First-principles data

With DFT (PBE), we obtain for the (100) AlAs2Ga surface [Pmn2_1] (thickness t = 6.1 Å) a VBM depth below vacuum of 5.36 eV.
With PBE+D3(BJ), we obtain for a sheet of WMoS2Se2 [Cm] (2 layers) (remark: doubtful) a VBM depth below vacuum of 5.14 eV.
With DFT (PBEsol), we obtain for the (110) AlGaP2 surface [Pmc2_1] (thickness t = 10.0 Å) a VBM depth below vacuum of 5.48 eV.
Calculations on the (110) chalcopyrite copper gallium diselenide surface (thickness t = 7.9 Å) with WC yield a VBM depth below vacuum of 5.18 eV.